{"compound": "Ir2B3 (10-10)", "space_group": "P63/mmc", "system": "10.7 Å thick layer", "method": "r²SCAN+D3(BJ)-ATM", "surface formation energy [J/m²]": 2.03}
{"compound": "TiSi2", "space_group": "P3212", "system": "Sn substituting for Ti, 1 in 9", "method": "HSE06", "energy of substitution [eV]": 4.38}
{"compound": "In3Al2NP4", "space_group": "Cm", "system": "neutral H interstitial, 30-atom cell", "method": "BLYP+D3", "remark": "doubtful: the moment doesn't fit the electron count, so bands are partly filled on this k-mesh", "total spin magnetic moment of the cell [μ_B]": 0.766, "maximum atom-resolved spin moment [μ_B]": 0.197}
{"compound": "Mg6Y2Zr", "space_group": "P6/mmm", "system": "(11-20) surface, 8.9 Å film", "method": "r²SCAN", "surface formation energy [J/m²]": 0.99}
{"compound": "MnAu6CdAg", "space_group": "Cm", "method": "r²SCAN", "DOS within ~0.4 eV of E_F [states/eV per atom]": 0.269, "spin polarization near the Fermi level [%]": -8.33, "maximum atom-resolved spin moment [μ_B]": 4.220}
{"compound": "Ba8Sr6Ir", "space_group": "R-3", "method": "PBEsol", "lowest zone-center optical phonon frequency (negative if imaginary) [cm⁻¹]": 39.58}
{"compound": "In2PBi", "space_group": "I-42d", "system": "Sb replacing Bi (Sb_{Bi}), 1 in every 8 substituted", "method": "r²SCAN", "energy of substitution [eV]": -0.35}
{"compound": "Ta3V7Ge6", "space_group": "P-62m", "method": "r²SCAN", "DOS within ~0.4 eV of E_F [states/eV per atom]": 0.622}
{"compound": "cadmium polonide (110)", "space_group": "F-43m", "system": "14.2 Å thick layer", "method": "TASK", "electron affinity χ [eV]": 3.80}
{"compound": "LiBaBi (100)", "space_group": "P4/nmm", "system": "14.9 Å thick layer", "method": "r²SCAN", "electron affinity χ [eV]": 1.84}
{"compound": "CuBiO2 (010)", "space_group": "C2/m", "system": "3.6 Å thick layer", "method": "HISS", "calculated VBM–CBM gap [eV]": 3.32}
{"compound": "La4Ir3Cu", "space_group": "Pmm2", "system": "neutral Ir vacancy (V_{Ir}) (site 3 of 3), 32 atoms per supercell, pure elements as reference", "method": "PBEsol", "formation enthalpy [eV]": 1.27}
{"compound": "Cd4HgS3Te2 (010)", "space_group": "Cm", "system": "8.6 Å thick layer", "method": "SCAN+rVV10", "remark": "doubtful: it includes the strain energy of another functional's geometry", "surface formation energy [J/m²]": 0.38}
{"compound": "Hf7ZrC3N5", "space_group": "P3m1", "method": "MS-B86bl", "remark": "doubtful: it includes the strain energy of another functional's geometry", "heat of formation [eV/atom]": -1.30}
{"compound": "Ca3Mg3In2Ga", "system": "(10-10) film, about 14 Å thick (on the ordered crystal's own axes), with Ba for the outermost Ca", "method": "HSE06", "remark": "doubtful", "DOS within ~0.2 eV of E_F [states/eV per atom]": 0.496}
{"compound": "Al25Te2P27", "space_group": "Cm", "system": "near configuration", "method": "r²SCAN", "calculated max. energy gap near E_F [eV]": 0.469, "calculated energy gap between occupied and unoccupied states [eV]": 0.469}